DFT results

a (100)-oriented Hf$_{2}$MgO$_{5}$ surface [Cmcm] (top layer Hf2MgO5, then Hf2MgO5) was studied in r2SCAN meta-GGA, where its surface energy equals 1.14 J/m2. The (100) surface of SrCu2Sn2 [C2/m] (ending in half a plane of Sr over Sn) was studied in r2SCAN meta-GGA, where its surface energy equals 0.80 J/m2. Within r2SCAN meta-GGA, a (10-10)-oriented NiLaSb surface [P6$_{3}$/mmc] (top layer NiSb, then 2 La) is found to have a surface energy of 1.24 J/m2. a (01-1)-oriented gamma-MoCuO$_{4}$ surface (top layer 3 O, then O) was studied in r2SCAN meta-GGA, where its surface energy equals 0.24 J/m2. Within r2SCAN meta-GGA, a (100)-oriented InSc$_{3}$S surface [Pnma] (top layer Sc, then In) is found to have a surface energy of 1.40 J/m2. Within r2SCAN meta-GGA, a (10-14)-oriented Al$_{4}$Ti$_{3}$C$_{6}$ surface [R-3m] (top layer a half-occupied layer of Ti, then Al and 2 C) is found to have a surface energy of 1.92 J/m2. Within r2SCAN+rVV10, the (100) surface of Y2SnTe4 [C2/m] (ending in half a plane of Sn over Te) is found to have a surface energy of 0.23 J/m2. Within r2SCAN+rVV10, a (10-11)-oriented alpha-Bi$_{2}$Mg$_{3}$ surface (top layer Mg, then Bi) is found to have a surface energy of 0.46 J/m2. a (010)-oriented BiLaCaSrO$_{6}$ surface [Pc] (top layer O, then O and LaO) was studied in r2SCAN meta-GGA, where its surface energy equals 1.15 J/m2. The (100) surface of TeOF2 [P21] (ending in half a plane of F over Te) was studied in r2SCAN meta-GGA, where its surface energy equals 0.17 J/m2. a (001)-oriented ordered CdGeAs$_{0.5}$P$_{1.5}$ surface [C2] (top layer a half-occupied layer of As, then Cd) was studied in r2SCAN meta-GGA, where its surface energy equals 0.75 J/m2. a (10-11)-oriented Al$_{3}$Ba$_{10}$Ge$_{7}$ surface [P6$_{3}$/mcm] (top layer Ba, then AlGe and Ba) was studied in r2SCAN meta-GGA, where its surface energy equals 0.68 J/m2. a (001)-oriented NiP$_{2}$O$_{6}$ surface [C2/c] (top layer a half-occupied layer of O, then a half-occupied layer of Ni, P, O, a half-occupied layer of O and O) was studied in r2SCAN+U, where its surface energy equals 0.85 J/m2. Within r2SCAN meta-GGA, the (001) surface of Hf2GaSb3 [P-4m2] (ending in Sb over Hf) is found to have a surface energy of 0.83 J/m2. a (100)-oriented NiCaSi$_{2}$ surface [Cmcm] (top layer NiCaSi2, then NiCaSi2) was studied in r2SCAN meta-GGA, where its surface energy equals 1.23 J/m2. Within r2SCAN meta-GGA, a (110)-oriented YGe$_{2}$ surface [Cmmm] (top layer a half-occupied layer of Ge, then Ge and Ge) is found to have a surface energy of 1.06 J/m2.